Simulation summary

Ga3N2 (space group Pm, no. 6) / r²SCAN / volumetric mass density: 6.20 g/cm³ / E_compound − E_competing phases: 38 meV/atom / atomization energy per atom: 4.10 eV per atom / electronic density of states at the Fermi level N(EF): 0.06 per eV per atom